When an isolated slab with 6 metal-atom layers built from bulk antipolar Pbca Hf0.5Zr0.5O2 in the (100) orientation (indexed on a 10.0 × 5.2 × 5.1 Å cell, Hf and Zr in alternate planes, at +1.5% biaxial strain, bare) is calculated with r2SCAN+rVV10 (remark: not checked against measurements; it may have no barrier to the lower form; only metastable), the γ_surf (mean of both faces, relative to the equally strained crystal) is 2.13 J m⁻², the energy with respect to strain-free monoclinic bulk (P21/c) is 648.1 meV per cation, the E − E_min (E_min: lowest energy found for this film) is 61 meV per cation and the absolute vacuum-level difference between the two surfaces is 0.00 eV.